Computed values

DFT-r2SCAN predicts that Ga2TeS2 (space group Cc) has a ΔE_hull of 76 meV per atom, a crystal binding energy relative to isolated atoms of 3.39 eV per atom, a ρ_calc of 4.38 g cm⁻³ and a SOC-corrected formation energy of -0.620 eV per atom. DFT-r2SCAN gives hexagonal Sm3WO6(BO3) (space group P63) (remark: 4f levels left out) a ΔE_hull of 0.0 meV per atom, a ρ_calc of 7.50 g cm⁻³ and a SOC-corrected formation energy of -3.294 eV per atom.